1. Pb3O4 [Pbam], +4.5% uniaxial strain along [010], other dimensions held: r2SCAN static dielectric constant 24.3 [measured: unstrained Pb3O4 (P42/mbc): static permittivity = 17.8]
2. CsBeAs [P4/nmm]: r2SCAN (remark: without LO-TO splitting) highest zone-center phonon 498 cm-1
3. CsCl-type LaIn [Pm-3m]: SCAN density of states within about 0.2 eV of the Fermi level 0.509 states/eV per atom, mean Fermi velocity 4.111 10⁵ m/s
4. Ga₇AlS₈ [P3m1], +1% axial strain in the [112̄0] direction: r²SCAN+D3(BJ) lowest optical phonon at the zone centre (negative if imaginary) 15.34 cm⁻¹
5. Ca8N2Bi2TeSe [Amm2]: LDA (remark: doubtful: it includes the strain energy of another functional's geometry) formation energy -1.37 eV/atom
6. Sr3MgO [Pm-3m]: HSE06 calculated band gap 0.00 eV
7. VTiTaO₆ [P4₂nm]: MS0 magnetic moment 0.22 μB/atom
8. RuO4 [C2/c], at 6 GPa: LDA volume 11.4 Å³/atom
9. Zr3S5Te [P31m]: vdW-DF3-opt1 hole mass (harmonic mean over directions) 0.548 m_e
10. SrRh₂Sb₂ [P3₂21]: HSE12s calculated band gap 0.00 eV
11. In₃AuSb₄ [I4̄2m]: r2SCAN (remark: without LO-TO splitting) highest zone-center phonon 171 cm-1
12. CaMgSe₂ [R3̄m]: r2SCAN volume 23.2 Å³/atom